Simulation summary

* orthorhombic Ta₈Pt (Fmmm, no. 69): r2SCAN meta-GGA second-order elastic constant C44 96.4 GPa, second-order elastic constant C55 59.0 GPa, second-order elastic constant C66 67.0 GPa
* monoclinic C₄H₉CdCl₃N₂O (P2₁/c, no. 14): r²SCAN+rVV10 second-order elastic constant C11 30.7 GPa, second-order elastic constant C12 14.0 GPa, second-order elastic constant C13 8.1 GPa, second-order elastic constant C22 18.9 GPa, second-order elastic constant C23 8.4 GPa, second-order elastic constant C33 32.2 GPa
* monazite praseodymium orthophosphate: r2SCAN meta-GGA second-order elastic constant C46 -14.0 GPa
* monoclinic Ba(O₂)₃ (C2/c, no. 15): r2SCAN meta-GGA second-order elastic constant C44 20.7 GPa, second-order elastic constant C55 9.8 GPa, second-order elastic constant C66 11.5 GPa, second-order elastic constant C15 8.1 GPa, second-order elastic constant C25 -3.6 GPa, second-order elastic constant C35 2.3 GPa
* LaMg2PtSi (I4mm): r2SCAN meta-GGA second-order elastic constant C11 135 GPa, second-order elastic constant C12 35.7 GPa, second-order elastic constant C13 60.1 GPa, second-order elastic constant C33 134 GPa, second-order elastic constant C44 31.8 GPa, second-order elastic constant C66 41.1 GPa
* perovskite lutetium chromite: r²SCAN+U second-order elastic constant C11 391 GPa, second-order elastic constant C12 144 GPa, second-order elastic constant C13 169 GPa, second-order elastic constant C22 338 GPa, second-order elastic constant C23 124 GPa, second-order elastic constant C33 335 GPa
* rhombohedral Sc₄CoPd₂Zn (R3̄m, no. 166): r2SCAN meta-GGA second-order elastic constant C11 162 GPa, second-order elastic constant C12 79.7 GPa, second-order elastic constant C13 73.7 GPa, second-order elastic constant C33 164 GPa, second-order elastic constant C44 41.5 GPa, second-order elastic constant C14 -4.8 GPa
* Ni2IrZn8 (C2/m): r2SCAN meta-GGA second-order elastic constant C46 17.7 GPa
* orthorhombic ScWB₃ (Cmcm, no. 63): r2SCAN meta-GGA second-order elastic constant C11 445 GPa, second-order elastic constant C12 145 GPa, second-order elastic constant C13 137 GPa, second-order elastic constant C22 608 GPa, second-order elastic constant C23 84.3 GPa, second-order elastic constant C33 592 GPa
* Ba2CoN2 (I4/mmm): r2SCAN meta-GGA second-order elastic constant C11 90.9 GPa, second-order elastic constant C12 39.3 GPa, second-order elastic constant C13 45.9 GPa, second-order elastic constant C33 127 GPa, second-order elastic constant C44 21.2 GPa, second-order elastic constant C66 39.2 GPa
* SrNi2B2 (Cmcm): r2SCAN meta-GGA second-order elastic constant C44 11.6 GPa, second-order elastic constant C55 3.4 GPa, second-order elastic constant C66 137 GPa
* BaAl2TeO6 (C2/c): r2SCAN meta-GGA second-order elastic constant C46 -4.6 GPa